1. Nb2RhS6, V(Rh)^0 in a sheet, 45 atoms per supercell: mBEEF D(E) averaged from about 0.4 eV below to about 0.4 eV above EF 0.351 states/eV per atom
2. Cs2RuO2Cl4 (space group I4/mmm), (100) surface, 14.5 Å film: hybrid DFT (HSE06) E_vac − E_CBM 4.55 eV
3. Ti2NbCN2 (space group I4mm): DFT (r2SCAN) mean atomic volume 10.2 Å³/atom
4. MoW2Al3O12 (space group C2/m): SCAN (remark: doubtful: it includes the strain energy of another functional's geometry) ΔEf -2.70 eV atom⁻¹
5. K2YSbS4 (space group P2/m), neutral S vacancy (next to 2 Sb and 1 Y), 32-atom cell, from the pure elements: WC (remark: doubtful: it includes the strain energy of another functional's geometry) formation energy 2.99 eV
6. AgZn2BO4 (space group I-42m): MACE-MPA-0 (machine-learned potential) polycrystalline shear modulus in the Voigt-Reuss-Hill approximation 49.71 GPa, E_VRH 133.9 GPa, C11 227.4 GPa, C12 143.0 GPa, C13 122.2 GPa, C33 143.0 GPa
7. PdAgSn4 (space group P4/mmm): hybrid DFT (HSE06) (remark: doubtful: it includes the strain energy of another functional's geometry) ΔEf -0.16 eV atom⁻¹
8. Mg3InO (space group Pm-3m): DFT-LDA ΔEf -1.11 eV atom⁻¹